HSE06 run on trigonal FrAu3S2 [P-3m1] finished: theoretical smallest direct gap = 3.225 eV